Computed values

Q: What does r2SCAN molecular dynamics give for the recoil ejection of Ti from the surface of bare rutile-type TiO₂(110) (PKA: Ti with 5 Ti–O bonds to the surface, depth from topmost atom: 1.44 Å, E_PKA = 27.24 eV, direction: outward normal, cell: 1.15 nm², temperature: 0 K, one trajectory)?
A: The outward normal displacement of Ti at t = 47.13 fs is 3.56 Å, the outward normal displacement of Ti at t = 57.1 fs is 4.01 Å, the outward normal displacement of Ti at t = 70.62 fs is 4.54 Å and the outward normal displacement of Ti at t = 85.46 fs is 5.08 Å.

Q: What does HSE06-D3(BJ)//r2SCAN+rVV10 give for the reaction OH* + EtOH → OEt* + H2O (surface group's replacement) on amorphous InGaZnO₄ with a surface OH density of 6.9 nm⁻² (in-plane supercell area of 1.16 nm²) (remark: one patch of a glass that a learned potential made)?
A: The calculated thin-slab band gap including surface states before the reaction is 3.01 eV, the ε_HOMO of the starting slab relative to the vacuum level is -6.69 eV, the lowest unoccupied orbital energy of the unreacted slab on the vacuum scale is -3.68 eV, the calculated band gap of the thin slab at the transition state (surface states included) is 2.98 eV, the calculated electronic gap of the thin slab model with its surface states following the reaction and release of any volatile product is 2.97 eV and the vacuum-aligned highest occupied eigenvalue of the slab in the final state without any gas-phase product is -6.24 eV.

Task: estimate the r2SCAN+rVV10 result for the etch step (*Si)SiI3 + HF(g) → *SiH + SiI3F(g) (HF breaking the last Si-Si back bond) on hydrogen-terminated silicon (111) with one Si-H bond per top-layer atom (simulation cell of 1.15 nm²) (remark: this method missed its lab check on barriers; a lower path may exist).
Answer: E(TS) − E(adsorbed reactants) 1.96 eV, ΔE‡ measured from the separated reactants 1.71 eV and ΔE‡_rev (adsorbed products → TS) 2.97 eV

Task: estimate the HISS result for Vac_O–Vac_Hf in monoclinic HfO₂ [P2₁/c] (O site type: 3 × Hf at mean 2.08 Å, spin polarization 0 μB at q = -2 and 1 μB at q = -3, metastable minimum used for q = -2) (remark: this method missed its lab check).
Answer: (-3/-2) defect level above the top of the valence band 5.61 eV and (-3/-2) defect level below the bottom of the conduction band 0.96 eV

Q: What does r2SCAN give for an ordered alloy with Cu substituting for 1 of 16 Mo atoms in Mo [Im3̄m] (neutral Mo₁₅Cu supercell, space group Pm-3m, uniaxial tension along [100], transverse stresses relaxed)?
A: The energy relative to the unstrained structure at 1% tensile strain is 1.6 meV atom⁻¹, the energy relative to the unstrained structure at 2.5% tensile strain is 9.8 meV atom⁻¹, the energy relative to the unstrained structure at 5% tensile strain is 36.7 meV atom⁻¹, the energy relative to the unstrained structure at 7.5% tensile strain is 77.2 meV atom⁻¹, the energy relative to the unstrained structure at 10% tensile strain is 127.8 meV atom⁻¹ and the energy relative to the unstrained structure at 11.2% tensile strain is 155.5 meV atom⁻¹.

Q: What does r2SCAN ΔSCF on r2SCAN+rVV10 geometries give for a Cl atom (in AlCl2; bonded to Al; accepting an H bond from O) of the adsorbed product of the step O-H* + AlCl3 → O-AlCl2* + HCl on hydroxylated bixbyite In2O3(111), with 3.4 bridging OH per nm² (coverage 0.56 per nm²) (remark: its lab check passed, but had no case like this; the product may have lower forms)?
A: The EB(Cl 2p3/2) (adsorbate-free surface E_vac = 0, calibrated to one experimental line) is 203.65 eV.

Q: What does PBEsol give for the band of the O-H stretch of hydrogen-bonded OH bonded to Si (the higher in wavenumber of 2 such; one mode per cell) at the reacting site before the step Sn-O-H* + HfCl4 → Sn-O-HfCl3* + HCl (earlier: SnCl4 binds at O-H and loses Cl as HCl, then H2O replaces the grafted group's Cl with OH, releasing HCl (three times)) on α-cristobalite SiO₂(101) surface with 4.9 single silanol groups per nm² (in-plane cell area of 1.6 nm²) (remark: not checked against measurements)?
A: The absolute IR intensity A per cell (E-field perpendicular to the surface) is 320 km/mol.

Q: What does DD-r2SCAN give for the Ge_Zn defect in zinc-blende ZnSe (net spin moment: 0 μB for charge +2, 1 μB for charge +1) (remark: such values missed their lab check)?
A: The classical (Franck-Condon) emission energy for radiative electron capture at charge +2 is 0.95 eV, the vertical optical ionization energy, electron to the conduction band, initial charge state +1 is 2.15 eV, the vertical optical emission energy, defect to valence band, charge +1 before capture is 0.66 eV and the vertical optical transition energy for hole ionization at q = +2 is 1.86 eV.

Q: What does HSE06 give for C interstitial defect in the vicinity of the nitrided SiO₂/4H-SiC{0001} polar-face interface (2.2 Å into the amorphous SiO2 from interface 2, the C face, (000-1), of 4H-SiC against nitrided SiO2, bonded to 1 O + 1 Si at charge +2, bonded to 1 O + 2 Si at charge -2, Fermi level at the VBM of 4H-SiC, against graphite) (remark: one site in one model; includes a wider rearrangement of the stack; not checked against measurements)?
A: The defect formation energy in charge state +1 is 3.75 eV and the defect formation energy in charge state 0 is 4.19 eV.

Task: estimate the rev-vdW-DF2 result for Rh(acac)(CO)2 adsorbed on Rh(211) precovered with 7.3 CO per nm² (1.78 nm² cell, acac: acetylacetonate).
Answer: Bader charge on the adsorbate (net) -0.12 e, change in surface work function after adsorption -0.69 eV and upper end of the adsorbate's harmonic vibrational spectrum 3080 cm-1

Q: What does r2SCAN ΔSCF on r2SCAN+rVV10 geometries give for a surface O atom (bonded to 4 La; 1.0 Å below the adsorbate-free surface's top heavy atom) beside reacted Si2H6 (split into SiH3 (on O) and SiH3 (on La)) on clean hexagonal La₂O₃(0001) (surface coverage 0.83 nm⁻²) (remark: its lab check passed, but had no case like this; other products may be lower; a little less sure, as it converged slowly)?
A: The EB(O 1s) (adsorbate-free surface E_vac = 0, calibrated to one experimental line) is 532.93 eV.

Q: What does r2SCAN give for a Si dangling bond (backed by three O) with added NH2 near the interface of SiO2 on Si(110) (a-SiO₂ side of interface 2, d = 4.3 Å) (remark: one site in one model; shallow levels aren't counted; a lower structure may be missing)?
A: The equilibrium charge state for any Fermi level position in the Si gap is 0.00 e.

Q: What does ωB97M-V//ωB97X-D3(BJ) give for the gas-phase reaction Ir(cod)Cp + HCOOH → Ir(HCOO)(cod) + CpH (cod: 1,5-cyclooctadiene) (remark: this method missed its lab check on transition metals' reaction enthalpies)?
A: The ΔrH(298 K) is 90.6 kJ/mol, the Gibbs free energy of reaction at 100 °C and 1 bar is 89.0 kJ/mol, the Gibbs free energy of reaction at 200 °C and 1 bar is 88.5 kJ/mol, the Gibbs free energy of reaction at 300 °C and 1 bar is 88.0 kJ/mol and the Gibbs free energy of reaction at 400 °C and 1 bar is 87.4 kJ/mol.

Q: What does LAK ΔSCF on r2SCAN geometries give for a Ga atom (with a share of the trapped electrons; neighbours O at 1.86, 1.91 and 1.91 Å; nearest metal Zn at 2.57 Å; 1.55 Å from the defect) at an O vacancy (charge 0; the missing O was bonded to 1 Ga and 2 Zn; nearest metals Ga at 1.5 Å, Zn at 1.6 Å, Zn at 1.7 Å, Zn at 3.5 Å and Zn at 3.6 Å) in amorphous Ga-Zn-O with Ga:Zn = 1:1 (remark: not checked against measurements; a learned potential made the glass)?
A: The gallium 2p core-level binding energy minus its mean value in the film without defects is -0.13 eV.

Q: What does r2SCAN with semicore states give for an In atom (bonded to 5 O at 2.05 to 2.17 Å) in amorphous In-Ga-O with In:Ga = 1:2 (defect-free quenched configuration #6) (remark: such values missed their lab check, which had only other elements; a learned potential made the glass)?
A: The ¹¹⁵In quadrupolar coupling constant C_Q is -290 MHz.

Q: What does PBEsol give for C interstitial at the 60° 1/2⟨110⟩ dislocation in Au [Fm3̄m] (b = 1/2⟨110⟩, line direction ⟨110⟩, slip plane (111), defect spacing of 8.7 Å along the line)?
A: The shortest interatomic distance to C in the bulk crystal is 2.01 Å and the Löwdin atomic charge on C (bulk) is -1.01 e.

Task: estimate the LDA result for BaTiO₃ perovskite with 4 Ba→K and 4 Ti→Nb substitutions per 8 formula units (single SQS, fully relaxed, space group Cc, pseudocubic a ≤ b ≤ c) (remark: not checked against measurements; the cell is polar, so this may be a frozen ferroelectric's response; includes local shifts around the defects).
Answer: ionic polarization calculated from formal charges 11.2 μC cm⁻²

Q: What does detailed balance with unit sticking on RPBE//rev-vdW-DF2 give for AlH₃(N(CH₃)₃) adsorption on Al-terminated NiAl(100) (remark: the same calculation in rev-vdW-DF2 missed its lab check on binding energies)?
A: The lg(k_des/s⁻¹) at T = 200 °C is -1.9, the lg(k_des/s⁻¹) at T = 300 °C is 1.5 and the lg(k_des/s⁻¹) at T = 400 °C is 3.9.

Q: What does TASK on r2SCAN+rVV10 geometries give for Br_S-doped HfS₂ (P-3m1) at 2.08% site fraction, 6.2×10²⁰ Br/cm³ (bulk layered structure, periodically repeated neutral impurities, r2SCAN+rVV10 lattice of the pure host, spin-orbit coupling not included) (remark: not checked against measurements)?
A: The energy shift of the top of the valence band on doping, with the cores of the host atoms lined up is -0.054 eV, the valence-band-edge spectral weight after doping is 98 %, the Br contribution to the valence band maximum is 0.9 %, the doping-induced conduction band edge shift (aligned at the host cores) is -0.037 eV, the remaining spectral weight at the bottom of the conduction band is 90 % and the bromine character of the conduction band edge is 0.2 %.

Q: What does LC-ωPBE-D3(BJ)/SMD//B3LYP-D4 give for Si-Ge oxidation in SiH₂(OH)-GeH₃ (cluster model for SiGe) by peroxyethanoic acid with added HF, aqueous (multi-step oxidation pathway, 3 extra explicit waters, 1 mol L⁻¹ pre-associated etchant) (remark: this method missed its lab check)?
A: The product-complex free energy at 25 °C, referenced to the free reactants is -445.5 kJ/mol.

Task: estimate the rev-vdW-DF2 result for SiF₃* → SiF₂* + F* on Si-terminated HfSi(210) (b < c < a) (remark: this method missed its lab check).
Answer: activation energy from the adsorbed reactant 0.27 eV

Q: What does PBE0-D3(BJ)/SMD//B3LYP-D4 with 12 explicit outer waters give for the aqueous equilibrium [Pb(H2PO4)(H2O)4]⁺ + H2PO4⁻ ⇌ [Pb(H2PO4)2(H2O)3] + H2O (ligand, in any protonation state: phosphate) (remark: the same calculation in ωB97M-V/SMD missed its lab check; the method's mean absolute error on like measurements is 3.3 log units)?
A: The log10 of the complex formation constant at 25 °C is 2.7.

Q: What does PBEsol ΔSCF on HSE06 geometries give for an O atom (bonded to 4 Al at 1.86 to 2.18 Å; 4.3 Å from the defect's centre; 3.1 Å into the amorphous Al2O3 from the interface at the Si face (0001) of 4H-SiC) at an O vacancy (charge 0; 5.3 Å into the amorphous Al2O3 from the interface at the C face (000-1) of 4H-SiC) in a stack of Al2O3 on 4H-SiC(0001) (remark: atoms' shifts narrowly missed their lab check; one small model of the interface)?
A: The O 1s XPS peak shift toward higher binding energy from the average position inside the amorphous Al₂O₃ before the defect is introduced is -0.34 eV, the O 1s binding energy shift due to initial-state effects, relative to the line averaged over the interior of the amorphous Al₂O₃ before the defect is introduced is 0.05 eV and the final-state shift ΔEFS(O 1s) vs. the mean line inside a-Al₂O₃ without the defect is -0.39 eV.

Q: What does G₀W₀@r2SCAN + r2SCAN relaxation energies give for Si on P's site in InAl3P4 [P-43m] (an ordered alloy) (remark: the host's gap may be too narrow; not converged with the cell's size; not checked against measurements)?
A: The (0/+1) defect level above the top of the valence band is 0.34 eV and the (-1/0) defect level above the top of the valence band is 0.80 eV.